crystal	space group	theory	states at Fermi level with spin-orbit coupling [per eV per atom]
Pd$_4$AlSb	Pnma, #62	r2SCAN	0.20